| crystal | symmetry | system | measured | functional | remark | result |
|---|---|---|---|---|---|---|
| MoRh2Ga | I4/mmm | - | - | GGA-PBEsol | - | lattice constant a 3.859 Å; lattice constant c 7.511 Å; density 11.03 g/cm³; mean distance to the nearest neighbour 2.692 Å; mean distance from Rh to its 12 nearest neighbours 2.705 Å |
| tetragonal Mo₂B | I4/mcm, #140 | - | formation enthalpy = -106.8 kJ/mol, or -0.369 eV/atom (tetragonal) | r²SCAN | - | formation energy -0.3 eV per atom |
| intermetallic Ta₃W₃Au₂ | R32, #155 | 1/1 superlattice | - | HSE | - | volume 17 Å³ per atom |
| BaPt₂CuAgAu | Cccm, #66 | 1/1 superlattice | - | r²SCAN | - | formation energy -0.4 eV per atom |
| LaZrP2 | R-3m | - | - | PET-OMat-S (machine-learned potential) | - | bulk modulus 97 GPa |
| manganese iron tungsten phosphide (MnFeW₂P₄) | P3̄m1, #164 | 1/1 superlattice | - | TASK | - | density of states within about 0.4 eV of the Fermi level 0.408 states/eV per atom; spin polarisation near the Fermi level -39.75 %; largest spin moment on one atom 2.799 μB |
| intermetallic PdAuSn₈ | P2/c, #13 | 2/2 superlattice | - | vdW-DF-cx | doubtful: it includes the strain energy of another functional's geometry | formation energy -0.2 eV per atom |
| Sr₂MnZnO₂SeS | P3m1, #156 | 2/2 superlattice | - | r²SCAN | - | calculated band gap 1.2 eV |
| ZrScCu4Ag6 | Pmn21 | 2 + 2 superlattice | - | r²SCAN | - | volume 16 Å³ per atom |
| LaAlSe2 | Pm | - | - | r²SCAN | - | elastic Debye temperature 304.8 K |
| intermetallic PdRhAl₄ | P4/nmm, #129 | 2/2 superlattice | - | HSE | - | density of states within about 0.4 eV of the Fermi level 0.347 states/eV per atom |
| intermetallic CoNiInBi | Pmn2₁, #31 | - | - | r²SCAN | - | formation energy 0.1 eV per atom |
| MgZnSbN3 | Cm | 1 + 1 superlattice | - | r²SCAN | - | hole mass (harmonic mean over directions) 0.470 m_e |
| BaSrMgZnN | Pmmm | 1 + 1 superlattice | - | revTPSS | - | density of states within about 0.4 eV of the Fermi level 0.661 states/eV per atom |
| Rb₂MnBr₂Cl₂ | Cmm2, #35 | 2/2 superlattice | - | r²SCAN | not the ground state | formation energy -1.9 eV per atom |
| Ca4CdPb2 | R-3m | - | - | GGA-PBEsol | - | formation energy -0.5 eV per atom |
| ordered Sn₀.₅Ge₀.₅Se₂ | I4̄, #82 | 3/3 superlattice | - | MVS | - | onset of strong absorption (10 per μm) 2.919 eV; reflectance at 589 nm 20.84 %; refractive index at 589 nm 2.680; extinction coefficient at 589 nm 0.000; refractive index at 193 nm 1.928; extinction coefficient at 193 nm 1.592 |
| La2Ni4InPb | P2/m | 2 + 2 superlattice | - | GGA-PBEsol | - | volume 19 Å³ per atom |
| intermetallic MnRhZn₂ | P4/mmm, #123 | - | - | MACE-MPA-0 (machine-learned potential) | - | bulk modulus 138 GPa |
| BaSr3In4As2P2 | I4mm | 1 + 1 superlattice | - | DFT-LDA | - | density of states within about 0.4 eV of the Fermi level 0.309 states/eV per atom |
| intermetallic Ti₈VMo | P4/m, #83 | 1/1 superlattice | - | r²SCAN | - | density 5.275 g/cm³; mean distance to the nearest neighbour 2.656 Å; lattice constant a 7.207 Å; lattice constant c 3.211 Å; mean distance from Mo to its 8 nearest neighbours 2.670 Å; mean distance from V to its 8 nearest neighbours 2.642 Å |
| ordered Ba₀.₅Ca₀.₅O₂ | Cmmm, #65 | 1/1 superlattice | - | GGA-PBEsol | doubtful: two programs disagree under PBEsol | hole mass (harmonic mean over directions) 2.461 m_e |
| sodium titanium aluminum telluride (Na₂TiAlTe₄) | P3̄m1, #164 | 2/2 superlattice | - | vdW-DF2 | - | calculated band gap 0.0 eV |
| rubidium zinc phosphide (RbZnP) | P6₃/mmc, #194 | - | - | optB88-vdW | - | electron effective mass 0.10 electron masses |